Computed values

monoclinic SrCa<sub>3</sub>Ir (C2/m, No. 12) | r2SCAN meta-GGA | V/N 35 A^3/atom
Cu3TeS2 (C2/m) | r2SCAN meta-GGA | bandwidth of hyperbolic dispersion 0.00 eV | average interband contribution to Im(ε) in the 800–2500 nm range 27
PdCuAu4 (C2/m) | r2SCAN meta-GGA | V/N 16 A^3/atom
rhombohedral Sc<sub>8</sub>C<sub>3</sub>ON<sub>3</sub> (R-3m, No. 166) | r2SCAN meta-GGA | mean Bader effective charge Q<sub>B</sub> of Sc 1.75 e | mean Bader effective charge Q<sub>B</sub> of C -2.05 e | mean Bader effective charge Q<sub>B</sub> of O -1.47 e | mean Bader effective charge Q<sub>B</sub> of N -1.89 e